Simulation summary

According to r²SCAN, interstitial niobium diffusion in N1 Ti2 (#136) (remark: not checked against measurements) has an Em along [1-10] of 1.09 eV, an activation energy for migration in three dimensions of 1.32 eV, a formation energy of the highest transition state for Nb migration, referenced to bulk Nb of 6.76 eV, an energy cost of the true interstitial over the most stable form, where it replaces a host atom on its site of 0.55 eV and a diffusion barrier between interstitial sites, excluding paths that rest on a host atom's site of 0.77 eV.
At the r²SCAN level, Ga migration by the interstitial mechanism in BN (F-43m) (path: the lowest for long-range travel, charge +1) (remark: not checked against measurements) shows a barrier height for migration of 5.42 eV.
According to r²SCAN, copper diffusion by exchange with a vacancy in Si1 Ti1 (#62) (substituting for Si, with an Si vacancy partner, cell setting b < c < a) (remark: not checked against measurements; an upper bound; activation energies built on it missed their lab check) has an Em along [010] of 2.97 eV and an upper bound on the 3D migration barrier of 2.99 eV.
According to optB86b-vdW on r2SCAN geometries, sodium diffusion by exchange with a vacancy in N1 Nb2 (#162) (substitutional on the Nb site, paired with V_Nb) (remark: not checked against measurements; activation energies built on it missed their lab check) has a migration energy in the (001) plane of 3.58 eV, an upper bound on the 3D migration barrier of 3.84 eV and a maximum saddle-point energy of the dopant-moving jumps, with the lowest dopant–vacancy pair as zero of 1.43 eV.
At the r²SCAN level, iron diffusion by exchange with a vacancy in Ta (#229) (substitutional on the Ta site, paired with V_Ta) (remark: not checked against measurements) shows an activation energy for migration in three dimensions of 1.31 eV, a maximum saddle-point energy of the dopant-moving jumps, with the lowest dopant–vacancy pair as zero of 1.31 eV and an Eb(solute–vacancy), with Eb > 0 for attraction of 0.35 eV.
At the RPBE on r2SCAN geometries level, interstitial chromium diffusion in N1 W2 (#141) (remark: not checked against measurements; the host's order may not be its lowest) shows an activation energy for migration in three dimensions of 0.90 eV and a formation energy of the highest transition state for Cr migration, referenced to bulk Cr of 5.90 eV.
According to RPBE, diffusion of the Ta vacancy in bulk WC-type TaN (remark: not checked against measurements) has a migration energy (Em) of 1.71 eV.
At the optB86b-vdW on r2SCAN geometries level, Ga migration by the vacancy mechanism in MoSi2 (I4/mmm) (on Si's site, paired with a vacancy of Si) (remark: not checked against measurements; activation energies built on it missed their lab check) shows a migration energy in the (001) plane of 0.56 eV, an upper bound on the 3D migration barrier of 1.19 eV and a maximum saddle-point energy of the dopant-moving jumps, with the lowest dopant–vacancy pair as zero of 0.31 eV.
According to optB86b-vdW on r2SCAN geometries, Cd migration by the vacancy mechanism in Mo2C (Pbcn) (on Mo's site, paired with a vacancy of Mo, axes a < c < b) (remark: not checked against measurements; activation energies built on it missed their lab check) has an activation energy for migration in three dimensions of 3.11 eV and a maximum saddle-point energy of the dopant-moving jumps, with the lowest dopant–vacancy pair as zero of 1.18 eV.
At the RPBE on r2SCAN geometries level, interstitial titanium diffusion in C1 Ta2 (#164) (remark: not checked against measurements; a lower, disordered structure isn't counted) shows a migration energy in the (001) plane of 2.25 eV, an upper bound on the 3D migration barrier of 3.13 eV and a formation energy of the highest transition state for Ti migration, referenced to bulk Ti of 9.00 eV.
According to PBEsol, interstitial C diffusion along the Σ5 (210)[001] symmetric tilt boundary of CsCl-type RuAl (remark: not checked against measurements) has an activation energy for migration along [001] of 0.81 eV, an activation energy for migration along [1-20] of 2.38 eV, a lowest activation energy for migration along the boundary minus that in the bulk of -0.92 eV and a migration barrier in the easiest direction minus the bulk's, plus the segregation energy of -1.59 eV.
According to r²SCAN, lithium diffusion by exchange with a vacancy in N3 Nb4 (#139) (substitutional on the Nb site, paired with V_Nb) (remark: not checked against measurements; activation energies built on it missed their lab check) has a migration energy in the (001) plane of 3.58 eV, an upper bound on the 3D migration barrier of 4.29 eV and a maximum saddle-point energy of the dopant-moving jumps, with the lowest dopant–vacancy pair as zero of 1.53 eV.
According to RPBE, diffusion of the pair of substitutional B and a vacancy on Si sites along the coincidence interface of tetragonal WSi2(110) with Ti-terminated TiN(111) (4:9 lattice match, 0.2° rotation, strains of 1.2% and 0.4% in TiN) (remark: the same calculation in r2SCAN missed its lab check; an idealized interface) has an activation energy for migration along [-111] of 2.25 eV, an activation energy for in-plane migration normal to [-111] of 2.25 eV, a lowest activation energy for migration along the boundary minus that in the bulk of 1.61 eV and a migration barrier in the easiest direction minus the bulk's, plus the segregation energy of 0.45 eV.
At the PBEsol on r2SCAN geometries level, interstitial iron diffusion in Ti (#194) (remark: not checked against measurements; activation energies built on it missed their lab check) shows an Em along [001] of 0.13 eV and an upper bound on the 3D migration barrier of 0.37 eV.
At the RPBE+D4 level, diffusion of the Cu vacancy in bulk θ-CuAl2 (remark: the same calculation in r2SCAN missed its lab check) shows a migration energy (Em) of 0.69 eV.
At the PBEsol level, interstitial vanadium diffusion in zinc blende GaAs (path: the lowest for long-range travel, charge +2) shows a barrier height for migration of 1.25 eV.
At the PBEsol on r2SCAN geometries level, magnesium diffusion by exchange with a vacancy in C1 Nb1 (#225) (substitutional on the Nb site, paired with V_Nb) (remark: not checked against measurements; the ideal crystal is unstable in this method; activation energies built on it missed their lab check) shows an activation energy for migration in three dimensions of 5.25 eV and a maximum saddle-point energy of the dopant-moving jumps, with the lowest dopant–vacancy pair as zero of 2.86 eV.
According to PBEsol on r2SCAN geometries, scandium diffusion by exchange with a vacancy in N1 V1 (#187) (on the V sublattice, in a pair with one V vacancy) (remark: not checked against measurements; a structure wasn't relaxed in its final electronic state; activation energies built on it missed their lab check) has a migration energy in the (001) plane of 2.73 eV, an upper bound on the 3D migration barrier of 2.94 eV and a maximum saddle-point energy of the dopant-moving jumps, with the lowest dopant–vacancy pair as zero of 1.35 eV.
At the optB86b-vdW on r2SCAN geometries level, potassium diffusion by exchange with a vacancy in Al2 Au1 (#225) (substitutional on the Al site, paired with V_Al) (remark: not checked against measurements; activation energies built on it missed their lab check) shows an activation energy for migration in three dimensions of 1.12 eV.
At the r²SCAN level, diffusion of the pair of substitutional Cl and a vacancy on Si sites along the coincidence interface of tetragonal MoSi2(110) with N-terminated TiN(111) (4:9 lattice match, 0.1° rotation, strains of 0.9% and 0.6% in TiN) (remark: this method missed its lab check; an idealized interface) shows an activation energy for migration along [-111] of 2.55 eV, an activation energy for in-plane migration normal to [-111] of 2.55 eV, a lowest activation energy for migration along the boundary minus that in the bulk of 1.03 eV and a migration barrier in the easiest direction minus the bulk's, plus the segregation energy of -2.00 eV.
According to optB86b-vdW on r2SCAN geometries, antimony diffusion by exchange with a vacancy in Ru1 Ti1 (#221) (substitutional on the Ti site, paired with V_Ti) (remark: not checked against measurements; activation energies built on it missed their lab check) has an activation energy for migration in three dimensions of 2.69 eV and a maximum saddle-point energy of the dopant-moving jumps, with the lowest dopant–vacancy pair as zero of 2.61 eV.
At the RPBE on r2SCAN geometries level, interstitial rhenium diffusion in N5 Ta4 (#87) (remark: not checked against measurements; a lower path may be missing) shows an activation energy for migration in three dimensions of 4.45 eV and a formation energy of the highest transition state for Re migration, referenced to bulk Re of 8.35 eV.
At the PBEsol on r2SCAN geometries level, aluminum diffusion by exchange with a vacancy in C1 Hf1 (#225) (substitutional on the C site, paired with V_C) (remark: not checked against measurements; activation energies built on it missed their lab check) shows an activation energy for migration in three dimensions of 2.91 eV and a maximum saddle-point energy of the dopant-moving jumps, with the lowest dopant–vacancy pair as zero of 1.68 eV.
According to PBEsol on r2SCAN geometries, Ta migration by the vacancy mechanism in TiSi2 (Cmcm) (on Ti's site, paired with a vacancy of Ti, axes a < c < b) (remark: not checked against measurements; an upper bound; activation energies built on it missed their lab check) has an Em along [100] of 5.69 eV, an upper limit of the migration energy within the (010) plane of 5.74 eV, an upper bound on the 3D migration barrier of 7.63 eV and a maximum saddle-point energy of the dopant-moving jumps, with the lowest dopant–vacancy pair as zero of 4.48 eV.